Calculations on rhombohedral SbI3 [R-3, no. 148] (+0.5% equibiaxial strain in (0001)) with PBE+D3(BJ) (remark: without LO-TO splitting) yield a maximum zone-center phonon frequency (no LO-TO splitting) of 163 cm-1. Measurements on unstrained SbI3 (R-3) find a highest zone-centre phonon of 177 cm⁻¹ (powder, Au mode, dispersed in Nujol, infrared absorption).

Calculations on Cu2HgCl4 [I-42m, no. 121] with PET-OMAD-S (machine-learned potential) (remark: without LO-TO splitting) yield a maximum zone-center phonon frequency (no LO-TO splitting) of 245 cm-1.